Computed values

| crystal | symmetry | theory | density of states within about 0.4 eV of the Fermi energy [states/eV per atom] |
|---|---|---|---|
| tetragonal Cd2 Pb1 S5 Sn2 | No. 139 | PBEsol | 0.064 |